HfCuSi2 [P4/nmm]
functional: PBEsol
heat of formation: -0.55 eV/atom

Y4CoIrPd [#10]
functional: PBEsol
heat of formation: -0.53 eV/atom